Crystal; Space group; Case; Theory; Remark; Result
CdCu2SiSe2S2; Pmn21; temperature: 600, bands: hse06, carriers: holes, doping: 19; derived from AMSET without the carriers' screening of phonons (r2SCAN's bands fitted to HSE06's, with spin-orbit coupling), and from the phonons' Boltzmann equation (r2SCAN); -; figure of merit zT at 600 K and optimal hole doping, with κl scaled from its 300 K value 0.43
O3-NaCrO2; R-3m; -; r2SCAN; -; bulk modulus 137 GPa
Bi2O3 (bismuth(III) oxide); Pccn; (100) slab; r2SCAN; -; surface energy γ 0.2 J/m^2
chalcopyrite ZGP; -; carriers: holes; a model fitted to full electron-phonon transport (PBEsol, on bands fitted to HSE06's, with spin-orbit coupling); -; optimised power factor S²σ for hole doping (directional mean, model calibrated on full matrix elements) 24 μW/(cm K²)
Ca3Cu2As4O16; P1; -; r2SCAN+U; -; "κph,a (300 K, r2SCAN+U BTE) 1.81 W/m-K; b-axis lattice thermal conductivity κl at T = 300 K from Boltzmann transport theory at the r²SCAN+U level 1.66 W/m-K; κL along c at 300 K (r2SCAN+U, phonon BTE) 2.06 W/m-K; lattice thermal conductivity along the most conductive direction at 300 K (BTE, r2SCAN+U) 2.44 W/m-K; phonon mean free path at 50% cumulative lattice thermal conductivity at 300 K (BTE, r2SCAN+U) 25.5 nm; orientation-averaged κph at 300 K with all elements monoisotopic (Boltzmann transport, r2SCAN with a Hubbard U correction) 1.90 W/m-K"
CdAg2SiTe4; I-42m; -; r2SCAN; -; "density ρ 5.70 g/cc; decomposition energy ΔEd (compound minus competing phases) 5 meV/atom; E_coh 2.79 eV per atom"
Al2PtLi; Fm-3m; -; r2SCAN; -; formation enthalpy -0.9 eV per atom
Y3N2; R-3m; (01-18) slab; r2SCAN+rVV10; -; E_vac − EF 2.4 eV
cubic zinc nitride; -; -; r2SCAN; -; largest principal value of the r2SCAN BTE lattice thermal conductivity tensor at 300 K 2.93 W/m-K
full-Heusler TiFe2Si; -; -; r2SCAN; -; high-frequency dielectric constant ε∞ (r2SCAN) 25.41
AlNdGe; I41md; -; HSE06; "without scattering by electrons; metallic, and in good metals electrons carry most of the heat; the lattice part leaves out scattering by electrons, so may be too high"; "BTE-calculated a-axis lattice thermal conductivity κL at T = 300 K at the HSE06 level 7.25 W/m-K; κph,b (300 K, HSE06 BTE) 7.25 W/m-K; lattice part of the thermal conductivity parallel to c at 300 K (Boltzmann transport theory, HSE06 hybrid DFT) 6.27 W/m-K; HSE06-BTE average κ_lat at 300 K with no isotope scattering 7.31 W/m-K; highest principal lattice thermal conductivity at 300 K from the Peierls–Boltzmann equation with the HSE06 hybrid functional 7.25 W/m-K"
Mn2Cu3Sr4O4Se4; Ibam; -; PBEsol+DMFT at 600 K; -; "sensitivity of the electrical resistivity to a factor-of-ten decrease in the assumed scattering rate 29 %; paramagnetic DMFT electronic thermal conductivity at 600 K 1.0 W/m-K"